First-principles data

At the DFT-PBEsol level, a thin film exposing the (110) face of RuIr8 (~12 Å thick ({100} of the parent cubic lattice), outermost Ir replaced by Au) shows a N(E) within ~0.2 eV of EF of 1.025 states/eV per atom.